Calculated properties

RPBE//r2SCAN+rVV10 run on initially unpassivated 4H-SiC(11-20) with 18.6 nm⁻² adsorbed Cl, removal of one surface atom as CCl4(g), lateral cell area of 1.07 nm² (remark: not checked against measurements; a rebuilt layer, which a real surface needn't reach; an upper bound) finished: removal energy (at the easiest site found, with any ligands taken from the surface) = 2.54 eV
rev-vdW-DF2//r2SCAN+rVV10 run on H-terminated Ge(111) surface, one H atop each top Ge atom, after Cl substitution of 7.2 H nm⁻², removal of one surface atom as GeCl4(g), lateral cell area of 1.25 nm² (remark: not checked against measurements; an upper bound) finished: removal energy (at the easiest site found, with any ligands taken from the surface) = 3.89 eV